Computed values

We ran HSE06 on r²SCAN geometries on Ge3N4 in P6_3/m (β-Si3N4-type structure, in tension along [0001], other stresses relaxed) (remark: the same calculation in r2SCAN missed its lab check) and found that its ideal tensile strength estimated at the r2SCAN peak strain is 42.0 GPa.

We ran ωB97X-D3(BJ) on gaseous LaH(NEtMe)2 (name: bis(ethylmethylamido)hydridolanthanum) and found that its ZPE is 6.089 eV.

When subsurface interstitial S under the Si/Ti-terminated C54-TiSi2(131) surface (axes a < b < c, 1.4 S atoms/nm², most stable site 2.15 to 4.3 Å deep) is calculated with BEEF-vdW on rescaled rev-vdW-DF2 geometries (remark: the same calculation in rev-vdW-DF2 missed its lab check on pure metals; a host atom moved far off its site; metastable, as a structure with a displaced host atom lies over 1 eV lower), the absorption energy E_abs (S from gaseous H2S minus H2, negative values exothermic) is 2.95 eV and the energy difference ΔE with respect to S at the surface adsorption site is 5.18 eV.

We ran CCSD(T)//ωB97X-D3(BJ) on the gas-phase formation of SiBr3SiCl3 and HBr from SiBr4 and SiHCl3 by silylation (remark: not checked against measurements) and found that its molar reaction enthalpy ΔrH at T = 298 K is 76.3 kJ mol⁻¹.

When the gas-phase protolysis RuHCl(CO)3 + H2 → RuH2(CO)3 + HCl is calculated with ωB97X-D3(BJ), the reaction entropy ΔSr (298 K, 1 bar) is 25.6 J/(mol K) and the ZPE correction to ΔH_rxn is 6.1 kJ mol⁻¹.

We ran r²SCAN on cubic SrTiO3 (Pm-3m) doped with Ce on 3.7% of the Ti sites (6.2×10²⁰ cm⁻³) (periodic array of neutral dopants, at the undoped r2SCAN lattice, no spin-orbit coupling) (remark: not checked against measurements; forms that distort the whole host were lower) and found that its number of free carriers per dopant atom in the host bands is 0.00.

When Ru(10-10) with adsorbed WF6 and no other surface species or termination layer (coverage 1.09 per nm², intact) is calculated with rev-vdW-DF2, the shortest bond from adsorbate W to surface Ru is 2.72 Å.

We ran PBEsol at r²SCAN's lattice on O_i in indium phosphide (InP) (charge 0, C1 but nearly Cs symmetry, local vibrational mode: the 2nd highest of 5 found about its light atoms) (remark: the defect has a further local mode, which wasn't calculated) and found that its harmonic mode frequency ω (64-site supercell, Brillouin zone sampled at one point) is 392 cm^-1.

When the reaction Si3H8(g) → SiH(SiH3)2* + H* (dissociative adsorption) at two neighbouring top atoms (bare Si and bare Si) on Si(111) surface with all other surface sites capped by H (1.15 nm² cell) is calculated with RPBE//r²SCAN+rVV10 (remark: not checked against measurements), the E_ads before reaction (negative = bound) is 0.15 eV and the reaction energy ΔE, separated reactants → product is -1.89 eV.

We ran PW6B95-D3(BJ)//ωB97X-D3(BJ) on the reactant complex of the gas-phase ligand exchange Sn(C2H5)2(CH3)2 + Zn(C2H5)2 → Sn(C2H5)3(CH3) + Zn(C2H5)(CH3) (singlet) (remark: not checked against measurements) and found that its enthalpy minus the summed enthalpies of the isolated reactants, all at 298 K is -18.9 kJ mol⁻¹.

We ran binary-encounter-Bethe (BEB) theory on G0W0 levels//ωB97X-D3(BJ) on gaseous InCl3(NMe3) (name: trichloro(trimethylamine)indium) (remark: this method missed its lab check) and found that its peak electron-impact total ionization cross section (TICS) is 25.0 Å².

When decohesion at a (10-10) layer of carbon atoms substituting for nitrogen in aluminum nitride (AlN) in P6_3mc (wurtzite structure, 1.62 C per nm² or 1 per 4 primitive cells of the plane, neutral cell, cut between atomic planes 1.79 Å apart, with Al and N outermost on both sides, with C in the crystal before cleaving) is calculated with r²SCAN, the partial charge on carbon from Bader analysis is -2.44 e, the minimum C-Al distance is 1.934 Å, the atomic magnetic moment of carbon is 0.35 μ_B and the length increase ΔL perpendicular to the sheet is 0.05 Å.

When the reactant complex of the gas-phase insertion TaH3Cp2 + SiF2 → TaH2(SiHF2)Cp2 (singlet) is calculated with PW6B95-D3(BJ)//ωB97X-D3(BJ) (remark: not checked against measurements), the enthalpy minus the summed enthalpies of the isolated reactants, all at 298 K is -66.4 kJ mol⁻¹.

When gaseous Si(nPr)Cl2 (name: dichloro(propyl)silicon) is calculated with G0W0@ωB97X-D3(BJ)//ωB97X-D3(BJ) (remark: not checked against measurements), the binding energy of occupied level 1, counted from the highest, with levels of like energy grouped is 8.6 eV, the binding energy of occupied level 2, counted from the highest, with levels of like energy grouped is 11.3 eV, the binding energy of occupied level 3, counted from the highest, with levels of like energy grouped is 11.6 eV, the binding energy of occupied level 4, counted from the highest, with levels of like energy grouped is 11.8 eV, the binding energy of occupied level 5, counted from the highest, with levels of like energy grouped is 12.1 eV and the binding energy of occupied level 6, counted from the highest, with levels of like energy grouped is 12.6 eV.

When dissociation of adsorbed CH3N into CH3* and N* on Al-terminated Ni2Al3(10-11) is calculated with r²SCAN+rVV10//rev-vdW-DF2 (remark: not checked against measurements), the ΔE of reaction with adsorbates at infinite separation is -1.36 eV.

We ran r²SCAN+rVV10 on anatase TiO2 with 3 B_Ti + 1 B_i per 16 f.u. (lowest arrangement found, stress-free, space group P1) (remark: not checked against measurements) and found that its fraction of O character at the top of the valence band is 0.96, its normalized projection of the CBM onto Ti atoms is 0.93 and its normalized projection of the CBM onto O atoms is 0.07.

We ran r²SCAN+rVV10 on planar-constrained hexagonal h-AlN with 12.5% of the cations replaced by Li and 12.5% by V (stress-free, one quasi-random Al36Li6V6N48 cell) and found that its effective coordination number of Al is 4.5, its mean bond distance of Al to its bonded neighbours is 1.931 Å, its effective coordination number of V is 4.3, its mean bond distance of V to its bonded neighbours is 1.876 Å, its effective coordination number of Li is 4.8 and its mean bond distance of Li to its bonded neighbours is 2.053 Å.

We ran LAK on r²SCAN geometries on a Ga atom (bonded to 4 O; 3.08 Å from the defect) at an O vacancy holding one H (charge -1; as H on metal; the missing O was bonded to 1 In and 2 Ga; nearest metals Ga at 1.9 Å, Ga at 1.9 Å, Zn at 3.0 Å, Ga at 3.1 Å and Ga at 3.2 Å) in amorphous In-Ga-Zn-O (In:Ga:Zn = 1:2:1) (remark: such values missed their lab check; a learned potential made the glass; it may ionize in a larger cell; metals trap two of the electrons, and in HSE06 such forms are almost never as stable as charge +1; includes a lasting rearrangement of the glass) and found that its ⁷¹Ga QCC (C_Q) is 16.7 MHz.

We ran LAK ΔSCF on r²SCAN geometries on a Ti atom (bonded to 3 N at 2.00 to 2.18 Å, 3 O at 2.17 to 2.66 Å and 1 F at 2.41 Å; bonded to the added F; in the electrode's outer plane that the polarization points towards) at interstitial F (1.6 Å into the electrode from the electrode's outer plane that the polarization points towards) in a stack of orthorhombic Hf0.5Zr0.5O2 sandwiched between two TiN(111) electrodes with 5.6 extra O/nm² (remark: atoms' shifts narrowly missed their lab check; one small model of the interface; the oxide has a head-to-head domain wall; includes a wider rearrangement of the stack; atoms move off their sites; the defect has rebonded away from its first site) and found that its Ti 2p3/2 XPS peak position in binding energy (EF = 0, calibrated to one measured peak) is 454.85 eV and its Ti 2p binding energy shift with respect to the average peak position within the electrode without the defect is -0.17 eV.

When the band of the symmetric Mo-Cl stretch of Cl bonded to Mo (one mode per cell) at the reacting site before the step O-MoCl4* + BEt3 → O-MoEtCl3* + BEt2Cl (earlier: MoCl5 binds at O-H and loses Cl as HCl) on α-cristobalite SiO2(101) with 4.9 single silanols per nm² (1.6 nm² cell) is calculated with PBEsol, the average bond length for the stretching mode is 2.244 Å.

When polar orthorhombic (Pca21) ZrO2 with Ho on 12.5% of the cation sites and compensating vacancies on 3.12% of the O sites (stress-free, one quasi-random Zr28Ho4O62 cell) is calculated with HSE06 (remark: not checked against measurements; a more distorted form of the stress-free polar phase is lower), the Hill-averaged bulk modulus is 202 GPa and the arithmetic mean of the Voigt and Reuss shear moduli is 91 GPa.

We ran r²SCAN on GaN (space group P63mc) doped with 1.2×10²¹ cm⁻³ Hg (2.78% of the Ga sublattice) (periodic array of neutral dopants, at the undoped r2SCAN lattice, no spin-orbit coupling) (remark: not checked against measurements; its carriers are neither clearly free nor bound; the valence band edge is ill-defined) and found that its energy shift on doping of the lowest component of the split valence band maximum in the minority-spin channel is -0.147 eV, its spectral weight of the lowest-energy component of the split valence band maximum in the minority-spin channel is 62 %, its ΔE on doping, 2nd-lowest split VBM level (minority spin) is 0.451 eV and its spectral weight of the 2nd-lowest sublevel of the split VB edge for minority spin is 33 %.

When the band of the N-H stretch of hydrogen-bonded NH bonded to two Si (one mode per cell) at the reacting site before the step O-H* + SiMe3(NMe2) → O-SiMe3* + HNMe2 on β-Si3N4(0001) with 6.0 OH/nm² and 6.0 NH/nm² (1.5 nm² cell) is calculated with PBEsol (remark: not checked against measurements; rough, from few k-points), the sum of the two in-plane components of the infrared intensity per cell is 480 km/mol.

We ran HSE06 on an O vacancy with added NH near the interface of SiO2 on the polar faces of 4H-SiC (model 3) (0.8 Å into the amorphous SiO2 from interface 1, the Si face, (0001), of 4H-SiC against SiO2) (remark: one site in one model; not checked against measurements) and found that its Eb (positive if bound) relative to an isolated NH radical at fixed charge 0 is 5.17 eV, its binding energy (positive if bound) relative to a free NH radical (Fermi level at the VBM of 4H-SiC) is 5.17 eV, its binding energy (positive if bound) relative to a free NH radical (Fermi level at mid-gap of 4H-SiC) is 5.17 eV and its binding energy (positive if bound) relative to a free NH radical (Fermi level at the CBM of 4H-SiC) is 5.17 eV.

We ran RPBE on rescaled r²SCAN geometries on interstitial B in Zr in P63/mmc (under 1 bar each of B2H6 and H2, if no compound forms) (remark: the same calculation in r2SCAN missed its lab check on heats of solution; beyond the dilute limit, so only a formal value) and found that its base-10 logarithm of the solid solubility of boron at 100 °C in atoms per matrix atom is 13.8, its base-10 logarithm of the solid solubility of boron at 400 °C in atoms per matrix atom is 10.0 and its base-10 logarithm of the solid solubility of boron at 800 °C in atoms per matrix atom is 8.3.

When the reaction NH2(surface) + HCl(g) → Cl(surface) + NH3(g) on slab of GaN(0001) passivated with NH2 on ¾ of its uppermost Ga atoms and NH3 on the remaining ¼, after one-for-one replacement of NH2 by Cl to a coverage of 8.6 Cl/nm² (1.05 nm² cell) is calculated with r²SCAN+rVV10 (remark: not checked against measurements; the polar slab has an unscreened field), the mean energy change of the reaction on going from zero to this coverage is -0.84 eV and the mean energy change of the reaction on going from 5.7 nm⁻² to this coverage is -0.52 eV.

When Si vacancy in MoSi2 in I4/mmm is calculated with r²SCAN (remark: this method missed its lab check on diffusion in compounds; may not be converged with the cell's size), the defect formation energy (effective), E_f^eff, for the on-stoichiometry crystal at 300 °C is 2.39 eV.

We ran HISS on oxygen vacancy in amorphous mixed In–La oxide, metal ratio In:La = 5:1 (remark: a learned potential made the glass; leaves out levels buried in the valence band; some of its traps are shallow in r2SCAN, and may ionise in a larger cell) and found that its scatter (standard deviation) over sites of the occupied Kohn-Sham defect level, q = 0 is 0.49 eV.

We ran HSE06 ΔSCF on r²SCAN+rVV10 geometries on a C atom (bonded to O and 2 C, and to O of the surface) of intact adsorbed hexafluoroacetylacetone (enol) on adsorbate-free In2O3(111) in the bixbyite structure (coverage 0.56 per nm²) (remark: not checked against measurements) and found that its ΔEB(C 1s) vs. C bonded to O and 2 C in Hhfac(g) (heavy-neighbor distances 1.23, 1.43 and 1.54 Å) is -0.99 eV.

When an In atom (bonded to 5 O; 3.42 Å from the defect) at interstitial H (charge +1; as a hydroxyl; nearest metals Zn at 2.5 Å, Zn at 2.6 Å, Ga at 3.3 Å, Zn at 3.4 Å and In at 3.4 Å) in low-density non-crystalline InGaZnO4 (mass density 5.24 g/cm³) is calculated with HSE06 on r²SCAN geometries (remark: such values missed their lab check, which had only other elements; a learned potential made the glass; includes a lasting rearrangement of the glass), the ¹¹⁵In C_Q is 223 MHz.

We ran DD-RSH-CAM on Rh_Si in ZrSiO4 in I4_1/amd (remark: less sure for a partly filled d or f shell; an unsure finite-size correction; a charge may not be stable; the carriers may be the host's own) and found that its E(4−/5−) - E_VBM is 7.29 eV and its E_CBM - E(4−/5−) is 0.70 eV.

We ran rev-vdW-DF2 on Rh(acac)3 on Rh(111) with 11.4 preadsorbed Al atoms per nm² (1.57 nm² cell, acac: acetylacetonate) (remark: the surface itself rearranges; the layer has a lower arrangement that the search missed; the search may have missed a lower arrangement of the layer) and found that its net adsorbate charge (Bader partitioning of the electron density) is -3.51 e, its work function shift upon adsorption is -1.29 eV and its maximum harmonic vibrational wavenumber of the adsorbate is 3111 cm^-1.